Computed values

According to r²SCAN with HSE06's shift, Ge–Te–Se–S glass (16 at.% Ge, 42 at.% Te, 29 at.% Se and 13 at.% S) (remark: a learned potential made the glass) has a refractive index at a wavelength of 1550 nm of 3.422.
At the hybrid DFT (HSE06) level, amorphous Ge32As20Se48 (remark: a learned potential made the glass) shows a computed band gap (tail states excluded) of 1.83 eV.
According to DFT (r2SCAN), Sn₀.₃₈In₀.₃₅Si₀.₂₇Ox glass (remark: a learned potential made the glass) has a static k value of 12.4.
According to r²SCAN with HSE06's shift, Ge–As–Se glass (27 at.% Ge, 22 at.% As and 51 at.% Se) (remark: a learned potential made the glass; this method failed a lab check: Tauc gap, between like materials) has a computed Tauc gap energy E_T of 1.25 eV.